According to HSE06@PBE, tetragonal ordered Ga₀.₂Al₀.₈As in I4̄ has a calculated lowest direct bandgap of 2.186 eV.